Simulation summary

* short-circuited Ir(110)/Pca2_1-Hf0.5Zr0.5O2(001)/Ir(110) heterostructure, 8 cation planes thick, ordered alloy, fcc Ir strained to fit the film, abrupt single-domain model, polarization counted from cubic fluorite, at the interface that the polarization points away from: r²SCAN+rVV10 (remark: not checked against measurements) areal density of contacts from the film's O to the electrode's Ir 10.1 per nm², shortest length of contacts from the film's O to the electrode's Ir 1.96 Å, mean length of contacts from the film's O to the electrode's Ir 2.06 Å, areal density of contacts from the film's Zr to the electrode's Ir 10.1 per nm², shortest length of contacts from the film's Zr to the electrode's Ir 2.97 Å, mean length of contacts from the film's Zr to the electrode's Ir 3.45 Å
* Mo5Ge3C (P63/mcm), r2SCAN structure: PBEsol + Boltzmann transport with a constant mean free path (remark: the same calculation in r2SCAN missed its lab check; so anisotropic that a polycrystal's value can lie far from the mean) ordinary weak-field Hall coefficient at 295 K (negative if electron-like) (field along a) 1.48 ×10⁻¹⁰ m³/C, ordinary weak-field Hall coefficient at 295 K (negative if electron-like) (field along c) -7.23 ×10⁻¹⁰ m³/C, ordinary weak-field Hall coefficient at 295 K (negative if electron-like) (averaged over directions) -1.42 ×10⁻¹⁰ m³/C
* gas-phase ligand-exchange reaction MoI4 + BH3 → MoHI3 + BH2I: ωB97X-D3(BJ) Mo-H distance (new bond in the first product) 1.65 Å, Mo-H Mayer bond order (new bond in the first product) 0.97, Hirshfeld charge on the Mo in the first product 0.36 e, B-I distance (new bond in the second product) 2.10 Å, B-I Mayer bond order (new bond in the second product) 1.36, Hirshfeld charge on the B in the second product 0.12 e
* Σ17 (410)[001] symmetric tilt grain boundary in rock-salt HfN: LAK + Landauer transport (remark: the same calculation in r2SCAN missed its lab check on pure metals' clean boundaries) specific resistance 1.66 fΩ m², mean electron reflection probability 64.3 %, Landauer conductance per area 0.3881 ×10¹⁵ S/m²
* indium gallium oxide (amorphous, 1 In per 2 Ga), In atom (bonded to 5 O and 1 H; to 6 O without the defect; 1.79 Å from the defect) at an O vacancy holding one H (charge -1; as H on metal; the missing O was bonded to 2 In and 1 Ga; nearest metals Ga at 1.5 Å, In at 2.0 Å, In at 2.4 Å, Ga at 3.0 Å and Ga at 3.4 Å): DFT-r2SCAN (remark: such values missed their lab check, which had only other elements; a learned potential made the glass; metals trap two of the electrons, and in HSE06 such forms are almost never as stable as charge +1) quadrupole coupling C_Q of ¹¹⁵In -321 MHz, field-gradient asymmetry η 0.66
* BN (F-43m), Frank partial of interstitial type, Burgers vector 1/3⟨111⟩, line along ⟨110⟩, fault plane (111), lowest core structure found, dipole array with cores 12 Å apart: DFT-r2SCAN (remark: not checked against measurements; the cell has little or no gap, so it may not be converged; an electronic state is unsure) core energy (core radius b, mean of the B and N cores) 3.221 eV/Å, line energy (core, elastic and stacking fault parts, mean of the B and N cores) 3.962 eV/Å
* amorphous SiO2 with 4.1 OH per nm², reaction [C2H5O]* + MoOCl4 → Cl* + [C2H5O]MoOCl3 at a full inhibitor layer of ethanol (bound by EtOH + OH* → C2H5O* + H2O; 3.4 per nm²), 1.45 nm² cell: HSE06-D3(BJ)//r²SCAN+rVV10 (remark: not checked against measurements; one patch of a glass that a learned potential made; the slab has a lower form) reaction energy (from the separated reactants to the adsorbed products) -0.53 eV, reaction energy (from the separated reactants to the separated products) 0.04 eV
* intermediate in the gas-phase ligand-exchange reaction MoO2Br2 + BCl3 → MoO2BrCl + BBrCl2, total spin 0, having both the existing and the new bonds: PW6B95-D3(BJ)//ωB97X-D3(BJ) (remark: not checked against measurements) enthalpy at 298 K relative to the separated reactants 42.5 kJ/mol
* P at the Σ3 (111)[1-10] symmetric tilt grain boundary in bcc W, interstitial, 5.75 solute atoms per nm²: LAK + Landauer transport (remark: the same calculation in r2SCAN missed its lab check on pure metals' clean boundaries; the solute changed the boundary's structure; the functionals differ widely on the added resistance; may not be converged) specific resistance added to the clean boundary's 0.25 fΩ m², specific resistance 1.93 fΩ m², mean electron reflection probability 58.7 %, Landauer conductance per area 0.3044 ×10¹⁵ S/m²
* amorphous InGaZnO4, Zn atom (neighbours O at 1.95, 1.95, 1.98 and 2.00 Å; nearest metal Zn at 2.93 Å; 4.25 Å from the defect) at an O vacancy (charge +1; the missing O was bonded to 2 Ga and 2 Zn; nearest metals Ga at 1.6 Å, Zn at 1.9 Å, Zn at 2.4 Å, Ga at 2.4 Å and Zn at 3.5 Å): HSE06 on r²SCAN geometries (remark: not checked against measurements; a learned potential made the glass; the isotropic part lacks core polarization; this form is never the stable one in HSE06) isotropic ⁶⁷Zn hyperfine coupling 10.1 MHz, principal ⁶⁷Zn hyperfine value (smallest in size) 9.0 MHz, principal ⁶⁷Zn hyperfine value (middle in size) 9.4 MHz, principal ⁶⁷Zn hyperfine value (largest in size) 11.8 MHz
* C-for-N substitution at the (21-30) 180° domain wall of wurtzite-structure AlN, IDB*-type domain wall, kink period 2½ cells, stepping by propagation of existing kinks, biaxially strained -2% normal to the polar direction, charge -1, one defect for every 81 Å² of wall: LDA on r²SCAN+rVV10 geometries (remark: not checked against measurements; uncorrected for its images' field, which can attract the wall) barrier for the wall to step through the defect (easier direction) 1.062 eV, barrier for the wall to step through the defect (harder direction) 1.063 eV, highest overall climb for the wall to pass the defect (easier direction) 1.326 eV, highest overall climb for the wall to pass the defect (harder direction) 1.336 eV
* gas-phase reaction Ti(C5Me5)(OMe)3 + HF → TiF(OMe)3 + C5Me5H: ωB97M(2)//PBE0-D3(BJ) (remark: not checked against measurements; the barrier from the reactants' complex may be much higher) activation enthalpy at 298 K (one step, from separated reactants) 83.5 kJ/mol
* tetragonal (P42/nmc) ZrO2:Fe with Fe at a cation-site fraction of 12.5% and compensating V_O at an O-site fraction of 3.12%, fully relaxed Zr28Fe4O62 supercell, one special quasi-random structure: DFT-PBEsol (remark: not checked against measurements; the tetragonal cell is distorted, and is tetragonal only on average) shortest edge of the pseudocubic cell 5.059 Å, middle edge of the pseudocubic cell 5.097 Å, longest edge of the pseudocubic cell 5.139 Å
* reaction AlCpCl* → Al(Cp)* + Cl* on Al/Co-terminated CoAl(110): r²SCAN+rVV10//rev-vdW-DF2 (remark: the same calculation in rev-vdW-DF2 missed its lab check; the slab's lower magnetic state isn't used) activation barrier from the adsorbed reactant 0.91 eV
* dimerized Si(100) (2×1) with a monolayer of F, one on each dimer atom, O atom (bonded to 2 Si of the surface) of reacted N2O (split into N2 (with no bond to the surface) and O (on Si)), at a coverage of 0.85/nm²: r²SCAN+rVV10 (remark: other products may be lower) bond length O-Si (to the surface) 1.64 Å, height above the adsorbate-free surface's top heavy atom -0.9 Å
* wurtzite-structure GaN containing 8.33 at.% strontium and 8.33 at.% tin relative to total cations, fully relaxed Ga40Sr4Sn4N48 supercell, one special quasi-random structure: r²SCAN+rVV10 (remark: not checked against measurements) lattice constant a 3.268 Å, lattice constant c 5.290 Å
* stack of SiO2 on Si0.75Ge0.25(110) strained to Si, interface-2: DFT-r2SCAN (remark: one small model of the interface; the same calculation in HSE06 missed its lab check) valence band offset (VBM of Si0.75Ge0.25 less that of amorphous SiO2) 3.27 eV, conduction band offset (CBM of amorphous SiO2 less that of Si0.75Ge0.25) 2.55 eV
* reaction MoO2Cl(OH)(g) + e⁻ → MoO2Cl⁺(g) + OH(g) + 2e⁻: B2GP-PLYP-D3(BJ)//ωB97X-D3(BJ) (remark: not checked against measurements) thermochemical threshold energy at 0 K 13.75 eV
* TiBr4(ads) + AlH2(ads) → AlH2Br(ads) + TiBr3(ads) on Al-terminated γ-TiAl(110): harmonic transition-state theory on RPBE//rev-vdW-DF2 (remark: a bond is so stretched that an adsorbate may be little more than its pieces; may include the slab's own magnetism) log10 of the backward rate constant in s⁻¹ (300 °C, per site at unit coverages) 7.4
* TiN(100) (clean surface), C atom (bonded to O and 2 C) of intact adsorbed acetylacetone (enol), at a coverage of 0.86/nm²: r²SCAN+rVV10 bond length C-O 1.35 Å, shortest bond length C-C 1.37 Å, longest bond length C-C 1.50 Å, height above the adsorbate-free surface's top heavy atom 2.4 Å
* thermal ALD of RhSi on Si-terminated MnP-type RhSi(011) (b < a < c) using CpRh(CO)2 followed by SiH2I2, doses: 10 Pa for 2 s then 100 Pa for 10 s, with 5 s purges: a mean-field microkinetic model on r²SCAN+rVV10//rev-vdW-DF2 (worse than guessing on published processes) (remark: this model missed its lab check; the model has no sink for the precursor's carbon, so any that stays limits growth; some by-products' volatility is assumed; self-limited growth, with solid C favoured) net Rh growth per cycle (400 °C) 3.5 atoms/nm², net Si growth per cycle (400 °C) 4.7 atoms/nm²
* Ti 3-atom cluster on the bare (001) face of tetragonal W2N (β-Mo2N-type), most favorable adsorption geometry found, cluster unreacted with the surface: r²SCAN+rVV10 (remark: this method missed its lab check; rests on an intact structure that is metastable against reacting with the surface; the program warned about an electronic state; the slab's magnetism may be an artefact; the surface is metastable, as it has a lower form) binding energy per atom against isolated adatoms (positive if bound) 0.19 eV, energy to detach one atom as an isolated adatom 0.40 eV, energy per atom relative to the bulk metal -0.06 eV, binding energy per atom against free atoms (positive if bound) 4.93 eV
* (0001) face of 4H-SiC with each surface silicon capped by a single OH group, band of the O-H stretch of hydrogen-bonded OH bonded to Si (one mode per cell) at the reacting site after the step O-H* + SiMe3(NMe2) → O-SiMe3* + HNMe2, cell covering 1.0 square nanometres: r²SCAN+rVV10 (remark: not checked against measurements; an idealized termination; the product may have lower forms) infrared intensity (per cell, field normal to the surface) 82 km/mol
* Mo(CO)6* + O* → Mo(CO)5* + CO2* on Mo(110) (4.6 O/nm² precoverage), 1.75 nm² of surface per periodic cell: harmonic transition-state theory on rev-vdW-DF2 (remark: this method missed its lab check on clean surfaces' barriers; the barrier may be too high, as the path starts above the reactants' lowest state; may be too fast, as any rise to the separated fragments isn't counted) log10 of the forward rate constant in s⁻¹ (200 °C, per site at unit coverages) -7.5, log10 of the forward rate constant in s⁻¹ (300 °C, per site at unit coverages) -4.0, log10 of the forward rate constant in s⁻¹ (400 °C, per site at unit coverages) -1.5
* the aqueous cleavage of the Si-Ge bond of SiH(GeH3)(SiH3)-GeH3 (a cluster model of SiGe) by water, 3 further explicit waters, in pure water, associative path: LC-ωPBE-D3(BJ)/SMD//B3LYP-D4 (remark: this method missed its lab check; the change with temperature is unreliable; rough, as its top isn't a saddle; ωB97M-V's barriers for Ge and SiGe are far above those from measured etch rates) log10 of the Eyring rate per bond in s⁻¹ (80 °C, in pure water) -8.7, log10 of the Eyring rate per bond in s⁻¹ (160 °C, in pure water) -6.1
* anatase TiO2 (I41/amd), As in an interstitial position: r²SCAN with HSE06 band edges (remark: a lower state may be missing; a further charge may be stable) lowest stable charge 2 e
* ruthenium (0001) bearing a complete H adlayer in the fcc positions, N atom (in NH3; bonded to 3 H, and to Ru of the surface) of reacted NH2 (turned into NH3 (with H from the slab, on Ru)), at a coverage of 0.99/nm²: RPBE ΔSCF on r²SCAN+rVV10 geometries (remark: not checked against measurements; other products may be lower) core-level N 1s binding-energy shift (relative to N bonded to 3 H in gaseous NH3, after adding the adsorbate-free surface's work function) -0.73 eV
* indium zinc oxide (amorphous, 1 In per 1 Zn), Zn atom (neighbours O at 1.90, 1.98 and 2.00 Å; nearest metal Zn at 2.80 Å; 1.91 Å from the defect) at an O vacancy (charge +1; the missing O was bonded to 1 In and 2 Zn; nearest metals Zn at 1.7 Å, Zn at 1.9 Å, In at 2.4 Å, In at 3.4 Å and Zn at 3.6 Å): DFT-r2SCAN (remark: not checked against measurements; a learned potential made the glass; it may ionize in a larger cell; the isotropic part lacks core polarization; this form is never the stable one in HSE06) isotropic ⁶⁷Zn hyperfine coupling 162 MHz, principal ⁶⁷Zn hyperfine value (smallest in size) 152 MHz, principal ⁶⁷Zn hyperfine value (middle in size) 155 MHz, principal ⁶⁷Zn hyperfine value (largest in size) 179 MHz
* TiAlN2 (I41/amd), Cu at the Ti position, alloy with ordered site occupancies: RPBE on r²SCAN geometries (remark: not checked against measurements) solution energy (against bulk Cu and bulk Ti) 4.06 eV
* rhenium atom replacing sulfur in a free-standing 2H-MoS2 monolayer: DFT-HSE06 (remark: a charge is only barely stable; such values missed their lab check) transition level above valence band (+1/0) 0.09 eV, transition level below conduction band (+1/0) 2.13 eV, transition level relative to the vacuum level (+1/0) -6.29 eV
* wurtzite AlN (P63mc), B at the Al position, most stable geometry for each charge state: DFT-r2SCAN (remark: not checked against measurements) transition level above valence band (+1/0) 0.07 eV, pressure coefficient of the transition level's height above the valence band (+1/0) -34 meV/GPa, pressure coefficient of the transition level's depth below the conduction band (+1/0) 76 meV/GPa
* amorphous In-Ga oxide (In:Ga = 3:1), O atom (bonded to 4 In; 2.90 Å from the defect) at an O vacancy holding one H (charge +1; as H on metal; the missing O was bonded to 3 In; nearest metals In at 2.0 Å, In at 2.1 Å, In at 2.2 Å, In at 3.7 Å and In at 3.7 Å): HSE06 on r²SCAN geometries (remark: such values missed their lab check; a learned potential made the glass) quadrupole coupling C_Q of ¹⁷O 3.66 MHz